Calculations on ZnCs2F5 (#123) (+2% biaxial (001) strain at constant perpendicular cell length) with r²SCAN yield a strain energy of 2.370 meV atom⁻¹ and a ⟨σ_∥⟩ (tension positive) of 0.819 GPa.